Within LAK on r2SCAN geometries, an O atom (neighbours Ga at 1.81 Å (which has 3 O), Zn at 2.06 Å (4 O), In at 2.19 Å (5 O); 2.81 Å from the defect) at an O vacancy (charge +1; the missing O was bonded to 1 In, 1 Ga and 2 Zn; nearest metals Ga at 1.8 Å, Zn at 2.1 Å, Zn at 2.1 Å, In at 2.7 Å and In at 3.2 Å) in amorphous InGaZnO4 (a-InGaZnO4) (remark: a learned potential made the glass; this form is never the stable one in HSE06) is found to have a s-orbital spin population in the atom's PAW sphere of 0.006 electrons and a p spin population ρ_p inside the atom's PAW sphere of 0.085 electrons.